Compound, Symmetry, Case, Method, Remark, Result
[WF4(H2O)2] in water, -, "geometry: octahedral, multiplicity: 3", ωB97M-V/SMD//B3LYP-D4 with 12 explicit outer waters, -, total intrinsic atomic orbital (IAO) charge on the outer waters 0.30 e
transition state in the aqueous oxidation of the Si-Ge bond of SiH2(GeH3)-GeH3 (a cluster model of SiGe) by HOCl, -, "3 further explicit waters, etchant at 1 mol/L, one-step oxidation; at this point: Si-O forms, Ge-O forms, Si-Ge breaks, O-Cl breaks and H transfer", B3LYP-D4/C-PCM, -, "Si–Ge distance to the leaving group 2.484 angstrom; modulus of the imaginary frequency ωi 366 1/cm; r(Si–O, forming) 1.850 angstrom; angle of the bond being formed to the leaving-group bond 76 degrees"
elementary step BH2N(C(CH3)(NCH3))(CH3)* → BH2* + Me-amd* on the (111) surface of rhodium, -, "Me-amd: N,N'-dimethylacetamidinate", harmonic transition-state theory on optB88-vdW//rev-vdW-DF2, "the same calculation in rev-vdW-DF2 missed its lab check on barriers; a lower, chelated state may have been missed", log10(kf/s⁻¹) at 200 °C 5.8; log10(kf/s⁻¹) at 300 °C 7.2; log10(kf/s⁻¹) at 400 °C 8.1
ZrC, Fm-3m, "Ag impurity, chemical potentials bounded by the elemental phases or spontaneous vacancy formation, competing compounds not considered", optB86b-vdW on r2SCAN geometries, the same calculation in r2SCAN missed its lab check; this route is in doubt, "Zr-rich equilibrium activation enthalpy of diffusion via V_Zr, with its most stable site as the zero of energy 12.04 eV; equilibrium activation energy Q for diffusion via Zr vacancies in the C-rich limit, measured from its lowest-energy site 8.48 eV"